In experiments on SiO2 (phase not stated), the band gap is 9.0 eV (indirect). With PBE0@PBE, we obtain for silicon(IV) oxide [No. 5] a calculated maximum bandgap in the neighbourhood of the Fermi energy of 8.300 eV and a calculated occupied-unoccupied gap of 8.300 eV.

Calculations on the (100) surface of Sr3Hg2 [P4/mbm] (4.6 Å film) with r2SCAN+SOC yield a work function of 2.8 eV.

Calculations on the (010) surface plane of cobalt copper silicide CoCuSi2 [No. 26] (film thickness 5.6 Å) with AM05 yield a calculated band gap of 0.0 eV.

With MACE-MPA-0 (machine-learned potential), we obtain for Zr2GeSiO8 [I-4] a formation energy of -2.9 eV per atom.